DFT results

Formula, Space group, Case, Functional, Remark, Result
amorphous Ga-Zn oxide (Ga:Zn = 1:2), -, "O atom (bonded to 2 Ga and 1 Zn; 3.25 Å from the defect) at an O vacancy with one H 3.9 Å away (charge -1; as H on metal; the missing O was bonded to 4 Zn; the metals nearest to the vacant site are Zn at 1.6 Å, Zn at 1.8 Å, Zn at 1.9 Å, Zn at 2.1 Å and Zn at 2.9 Å)", HSE06 on r²SCAN geometries, "such values missed their lab check; a learned potential made the glass; it may ionize in a larger cell; metals trap two of the electrons, and in HSE06 such forms are almost never as stable as charge +1", nuclear quadrupole coupling constant C_Q of ¹⁷O 5.36 MHz
amorphous In-Ga oxide (In:Ga = 3:1), -, "In atom (bonded to 5 O; to 6 O without the defect; 2.55 Å from the defect) at an O vacancy holding two H (charge 0; as two H on metals; the missing O was bonded to 2 In and 2 Ga; nearest metals Ga at 1.8 Å, In at 2.3 Å, Ga at 2.5 Å, In at 2.6 Å and Ga at 3.5 Å)", r²SCAN, not checked against measurements; a learned potential made the glass; with the core hole its sign may differ, "In 1s XPS binding energy shift (initial-state approximation) referenced to the mean of all In sites in the defect-free film 0.20 eV; In 1s BE shift (initial state only, same atom, defective minus pristine) 0.28 eV"
amorphous Ga-Zn oxide (Ga:Zn = 2:1), -, "O atom (bonded to 1 Ga and 3 Zn; 3.96 Å from the defect) at interstitial H (charge -1; as a hydroxyl; nearest metals Zn at 2.3 Å, Ga at 2.4 Å, Ga at 2.5 Å, Ga at 2.7 Å and Ga at 2.8 Å)", r²SCAN, such values missed their lab check; a learned potential made the glass; metals trap two of the electrons; includes a lasting rearrangement of the glass, nuclear quadrupole coupling constant C_Q of ¹⁷O -2.69 MHz; quadrupole asymmetry parameter η 0.52
"indium zinc oxide (amorphous, 1 In per 1 Zn)", -, "O atom (bonded to 2 In and 1 Zn; 3.36 Å from the defect) at interstitial H (charge -1; as H on metal; nearest metals Zn at 1.6 Å, In at 2.0 Å, Zn at 2.4 Å, Zn at 2.7 Å and Zn at 3.1 Å)", r²SCAN, "not checked against measurements; a learned potential made the glass; usually not the lowest form at this charge; includes a lasting rearrangement of the glass; without the cell's charged background, about 0.2 eV higher per unit of positive charge; with the core hole its sign may differ", "O 1s XPS binding energy shift (initial-state approximation) referenced to the mean of all O sites in the defect-free film -0.62 eV; O 1s BE shift (initial state only, same atom, defective minus pristine) 0.02 eV"
"substitutional Se on the site of a threefold N with three Ga neighbours, near an interface of SiO2 on polar Al0.25Ga0.75N", -, "1.1 Å deep in Al0.25Ga0.75N, interface 2, N-face (000-1) Al0.25Ga0.75N/SiO2", HSE06, one site in one model, "net spin magnetic moment in charge state 0 0.00 μ_B; nearest-neighbour distance of the Se atom (Se–Ga), q = 0 2.279 angstrom; Q(Se) from IAO analysis, charge state 0 -0.01 e"
diamond cubic silicon, No. 227, "Mn_i–Ga_Si complex, charge 0, spin 2, about Cs symmetry, nucleus: Si with 4 Si at 2.33 to 2.42 Å and 1 Mn at 2.49 Å, 2.49 Å from the atom with the most spin, mean of 2 alike", r²SCAN on HSE06 geometries, the isotropic part lacks core polarization, ²⁹Si Fermi contact term 4.60 MHz; b(²⁹Si) (A∥ = a + 2b) 1.25 MHz
reaction MoH2(EtCp)2* → MoH(EtCp)2* + H* on Mo(110) precovered with 1.7 (EtCp) per nm², -, lateral cell area: 1.75 nm², rev-vdW-DF2, this method missed its lab check on clean surfaces' barriers, "transition-state energy referenced to the vapour-phase reactant -3.75 eV; change in apparent activation energy relative to the clean surface, both measured from the gas phase 0.86 eV"
cubic La2O3, Ia-3, "W on La's site, on the 24d site with 6 O neighbours at a mean 2.45 Å", r²SCAN with HSE06 band edges, -, "zero-phonon transition energy for hole capture by the q = +2 defect 3.19 eV; relaxation energy for hole capture in charge state +2 1.04 eV; avg. phonon energy (h⁺ capture at q = +2) 68 meV; lower bound on the electron–phonon coupling strength (Huang–Rhys S) for hole capture at defect charge +2 15.2; ΔE_b (classical, nonradiative hole capture, q = +2) 1.11 eV; 300 K emission peak width (FWHM) for capture of a VBM hole by the +2 charge state 0.67 eV"
C, Fd-3m, "interstitial Li, neutral, 1 unpaired electron, 1e20 defects/cm³", PBEsol (partly with r²SCAN force constants) + T-matrix and Boltzmann transport, "the same calculation in r2SCAN missed its lab check; leaves out scattering by the defect's spin or reorientation; from a small supercell, whose images affect the defect strongly", lattice thermal conductivity κ_L at 200 K 2130 W/(m K); lattice thermal conductivity κ_L at 400 K 689 W/(m K); lattice thermal conductivity κ_L at 600 K 509 W/(m K)
amorphous indium gallium zinc oxide with an atomic ratio of In:Ga:Zn = 2:1:1, -, "In atom (bonded to 7 O; 3.49 Å from the defect) at an O vacancy with one H 2.2 Å away (charge -1; as H on metal; the missing O was bonded to 1 In and 2 Ga; the metals nearest to the vacant site are Ga at 1.0 Å, Ga at 1.8 Å, In at 2.7 Å, In at 3.0 Å and Zn at 3.4 Å)", HSE06 on r²SCAN geometries, "such values missed their lab check, which had only other elements; a learned potential made the glass; metals trap two of the electrons, and in HSE06 such forms are almost never as stable as charge +1; the sign means little, as η is near 1", nuclear quadrupole interaction constant C_Q(¹¹⁵In) -231 MHz
individual Mn atom on the (10-10) surface of Ru, -, -, RPBE, the same calculation in r2SCAN+rVV10 missed its lab check on metal adatoms; the program warned about an electronic state; the slab's magnetism may be an artefact, adsorption energy referenced to the isolated gas-phase atom (negative if bound) -3.393 eV
o-Hf0.5Zr0.5O2 layer with a TiN(111) electrode on each side, -, added O atom (bonded to 3 Ti at 2.20 to 2.27 Å and 2 Zr at 2.23 to 2.34 Å; 1.4 Å outside the electrode's outer plane that the polarization points towards) at interstitial O (1.4 Å outside the electrode's outer plane that the polarization points towards) in a stack, r²SCAN, one small model of the interface; the stack's own moments are left out, ground-state atoms-in-molecules (AIM) charge on O -1.45 e
uncovered (111) face of CoSi2 with a terminal silicon–cobalt–silicon trilayer, -, "Cl atom (bonded to Si and Co of the surface; one of 2 alike) of reacted SnCl4 (split into Cl2Sn (on Co and Si) and 2 × Cl (on Co and Si)), 0.91 nm⁻² coverage", r²SCAN+rVV10, other products may be lower, adsorbate–surface Cl–Si bond length 2.21 angstrom; adsorbate–surface Cl–Co bond length 2.41 angstrom; perpendicular height above the outermost heavy atom of the adsorbate-free substrate 1.7 angstrom
amorphous phase of TiO2, -, "reaction Ti-O + HBr → Ti-Br + H-O of one molecule with one Ti-O bond, 2 typical bonds, averaged", r²SCAN on r²SCAN+rVV10 geometries, the same calculation in r2SCAN+rVV10 missed its lab check on reaction energies; a learned potential made the glass; the search is unsure in glasses with a metal; many such bonds gave no path; at some sites the attacked bond doesn't fully break, overall reaction energy from the free gas molecule and guest-free glass to the product (negative if downhill) 2.15 eV
"indium zinc oxide (amorphous, 2 In per 1 Zn)", -, "O atom (neighbours Zn at 1.90 Å (which has 4 O), Zn at 1.93 Å (4 O), Zn at 1.97 Å (3 O), Zn at 1.98 Å (4 O); 2.95 Å from the defect) at interstitial H (charge -1; as H on metal; nearest metals Zn at 1.6 Å, Zn at 1.8 Å, Zn at 2.9 Å, In at 2.9 Å and In at 3.1 Å)", r²SCAN ΔSCF, "not checked against measurements; a learned potential made the glass; usually not the lowest form at this charge; without the cell's charged background, about 0.2 eV higher per unit of positive charge", ΔBE(O 1s) relative to the O mean in the defect-free film 0.42 eV
bond scission step ScI3* → ScI2* + I* on the Al/Sc-terminated (111) facet of Al3Sc at an initial coverage of 10.3 H* per nm², -, lateral cell area: 1.16 nm², rev-vdW-DF2, "the barrier may be too high, as the path starts above the reactants' lowest state; the saddle has no imaginary mode on a rigid slab", "Sc–I distance in the transition state, breaking bond 4.06 angstrom; net QTAIM charge on the adsorbate in the transition state -0.26 e; E_ZPE(TS) − E_ZPE(IS) 0.00 eV"
beta-gallia, No. 12, "Be_Ga, Ga site surrounded by 4 O atoms averaging 1.84 Å away, m_tot(q = +1) = 2 μB, m_tot(q = 0) = 1 μB", DD-r²SCAN, "the same atoms are lower as another defect; the carrier changes its orbital on the way; such barriers missed their lab check, and real ones can be far lower", "Marcus electron-capture barrier, q = +1 1.38 eV"
amorphous Ga-Zn oxide (Ga:Zn = 1:5), -, "Zn atom (bonded to 4 O; 3.60 Å from the defect) at an O vacancy (charge 0; the missing O was bonded to 4 Zn; nearest metals Zn at 1.3 Å, Zn at 1.7 Å, Zn at 1.8 Å, Zn at 2.9 Å and Zn at 3.5 Å)", r²SCAN, not checked against measurements; a learned potential made the glass; with the core hole its sign may differ, "Zn 1s XPS binding energy shift (initial-state approximation) referenced to the mean of all Zn sites in the defect-free film 0.08 eV; Zn 1s BE shift (initial state only, same atom, defective minus pristine) 0.02 eV"
Al4Sb3As, P-43m, "Pt on Al's site, an ordered alloy", DD-RSH-CAM, a charge may not be stable, lowest stable charge state -2 e
diffusion of the pair of substitutional S and a vacancy on Si sites along the (112)[1-10] symmetric tilt grain boundary in C11b MoSi2, -, -, PBEsol, not checked against measurements, "migration energy barrier in the [1-10] direction 2.40 eV; migration energy barrier in the [11-1] direction 3.23 eV; lowest activation energy for migration along the boundary minus that in the bulk 1.28 eV; migration barrier in the easiest direction minus the bulk's, plus the segregation energy -1.07 eV"
MgO, Fm-3m, "Pb on Mg's site, charge +2, no free-carrier scattering, 1e20 defects/cm³", r²SCAN + T-matrix and Boltzmann transport, this method missed its lab check on dopants that give free carriers; the defect's scattering is probably a little low, reduction in lattice thermal conductivity at room temperature 36 %; thermal resistivity increment ΔW (300 K) 11 m K/kW
H-covered GaN(0001), -, "neutral Sb atom on N's site, H on three top atoms in four, 1.05 nm² cell", HSE06-D3(BJ)//r²SCAN+rVV10, r2SCAN+rVV10 missed its lab check; includes a rearrangement of the surface; other bonds change too, "E_seg (layer 6 → layer 2), negative if favorable -4.72 eV"
Q³ α-cristobalite SiO2(101) surface (4.9 SiOH nm⁻²), -, "band of the torsion of OH bonded to Si (one mode per cell) at the reacting site before the step Hf-O-H* + ZnEt2 → Hf-O-ZnEt* + C2H6 (earlier: HfCl4 binds at O-H and loses Cl as HCl, then H2O replaces the grafted group's Cl with OH, releasing HCl (three times)), A_cell = 1.6 nm²", PBEsol, such values missed their lab check in r2SCAN+rVV10, vibrational frequency in the harmonic approximation 870 cm^-1
baddeleyite-type hafnium dioxide, -, "H_i–V_Hf complex, total spin moment of 1 μB in the 0 charge state and 0 μB in the -1 charge state", HSE06, such values missed their lab check, "relaxation energy in charge state 0, from the equilibrium geometry of charge state -1 1.44 eV; Huang–Rhys factor S for relaxation in charge state 0 from the geometry of charge state -1 42; effective harmonic phonon energy of the q = 0 potential energy curve in the 0/-1 configuration coordinate diagram 30 meV; relaxation energy in charge state -1, from the equilibrium geometry of charge state 0 1.58 eV; Huang–Rhys factor S for relaxation in charge state -1 from the geometry of charge state 0 46; effective harmonic phonon energy of the q = -1 potential energy curve in the 0/-1 configuration coordinate diagram 31 meV"
ordered Hf0.5Zr0.5O2, No. 7, "W_Hf–Al_Zr complex, polar orthorhombic phase, Hf and Zr in alternate (001) planes, charge +2, spin 1/2, about C1 symmetry, nucleus: Zr with 7 O at 2.06 to 2.30 Å, 3.64 Å from the atom with the most spin", r²SCAN on HSE06 geometries, the isotropic part is numerically unsure by about 3 MHz; the isotropic part lacks core polarization; in a test radical the isotropic part was over 25% off the all-electron value, isotropic hyperfine parameter a for zirconium-91 4.67 MHz
wurtzite aluminum nitride, -, "Zn_Al–Zn_Al complex, charge 0, spin 1, about Cs symmetry, nucleus: N with 2 Al at 1.86 to 1.87 Å and 2 Zn at 1.98 to 2.20 Å, with the most spin", DD-PBE0 on HSE06 geometries, sensitive to the k-mesh, a_iso(¹⁴N) 9.28 MHz; nitrogen-14 anisotropic hyperfine parameter (A∥ − a)/2 15.3 MHz; C_Q(¹⁴N) 5.60 MHz; N↑ − N↓ in the atom's Voronoi cell 0.668 electrons
zinc-blende cadmium telluride, -, "In_Cd–Ag_Cd complex, charge 0, atom: Te with 1 In at 2.80 Å, 1 Ag at 2.82 Å and 2 Cd at 2.85 to 2.86 Å, 2.8 Å from the defect", r²SCAN, -, ground-state partial charge on tellurium from Bader analysis -0.52 e; change in Te Bader charge relative to the perfect crystal 0.08 e
cubic zinc-blende AlN with 12.5% of the cations substituted by Sr and 12.5% by Zr, -, "cell and ions relaxed to zero stress, single Al36Sr6Zr6N48 SQS cell", HSE06 on r²SCAN+rVV10 geometries, not checked against measurements, ΔE_VBM with respect to the wurtzite phase (aligned at anion sites) -0.37 eV; CBM relative to wurtzite CBM (aligned at the anions) -0.03 eV
"gallium zinc oxide (amorphous, 1 Ga per 1 Zn)", -, "Zn atom (bonded to 4 O; 3.06 Å from the defect) at interstitial H (charge +1; as a hydroxyl; nearest metals Ga at 2.4 Å, Zn at 2.5 Å, Ga at 2.6 Å, Zn at 3.1 Å and Zn at 3.1 Å)", r²SCAN, "such values missed their lab check; a learned potential made the glass; includes a lasting rearrangement of the glass; the sign means little, as η is near 1", ⁶⁷Zn quadrupolar coupling constant C_Q -23.3 MHz; quadrupole asymmetry parameter η 0.90
cleavage of the Si–N bond of the silicon nitride cluster model Si(NH2)2(OH)-NHSiH3 by H3PO4 in aqueous solution, -, "explicit solvation by 6 further H2O, 1 mol dm⁻³ etchant, by an associative mechanism", ωB97M-V/SMD//B3LYP-D4, "this method missed its lab check; probably overstates the barrier, as another protonated group would leave first; another path, with a much lower barrier, may be taken instead; ωB97M-V's Si-N barriers are far below those from measured etch rates", largest free energy barrier at 25 °C measured from the reactants or any preceding minimum 40.6 kJ/mol; common logarithm of the transition-state theory (TST) rate per bond per second in 1 molar etchant at 25 °C 5.7
interstitial H near the interface of HfO2/SiO2 on Si(001), -, "0.5 Å into the amorphous SiO2 from interface 4, the lower (001) face of Si against SiO2, bonded to 1 O at charge +1, bonded to 1 Si at charge -1", r²SCAN, one site in one model; one charge is only metastable; its rebonding leaves an atom further out short of a bond; its depth differs with its charge; the same calculation in HSE06 missed its lab check, thermodynamic transition level ε(0/-1) relative to the Si valence band maximum -0.39 eV
zinc-blende gallium(III) arsenide, No. 216, "Cr_Ga, charge -1, spin 2, about Cs symmetry, nucleus: As with 3 Ga at 2.41 to 2.44 Å and 1 Cr at 2.49 Å, 2.49 Å from the atom with the most spin, mean of 2 alike", HSE06, the isotropic part lacks core polarization; in a test radical the isotropic part was over 25% off the all-electron value, "isotropic part of the ⁷⁵As hyperfine interaction -26.2 MHz; b(⁷⁵As) (anisotropic hf term, A∥ = a + 2b) -3.99 MHz"